DFT results

Calculations on AuCsSe3U (Cmcm, no. 63) with HSE06 (remark: doubtful: it includes the strain energy of another functional's geometry) yield a formation energy of -1.36 eV per atom.
Calculations on Cu3MgNi3Sc5 (Imm2, no. 44) with HSE06 (remark: doubtful: it includes the strain energy of another functional's geometry) yield a formation energy of -0.34 eV per atom.
With LDA, we obtain for CIN (R3m) (at 2 GPa) a hole mass (harmonic mean over directions) of 2.051 m_e.
With rev-vdW-DF2, we obtain for Sb3Se8V (R-3m, no. 166) a formation energy of -0.30 eV per atom.